Li₂CaMg₁₀ (Fmmm) was studied in r2SCAN, where its formation enthalpy equals 0.0 eV atom⁻¹.

Zr3Cu3O (Fd-3m) was studied in r2SCAN, where its atomic volume equals 15 Å^3/atom.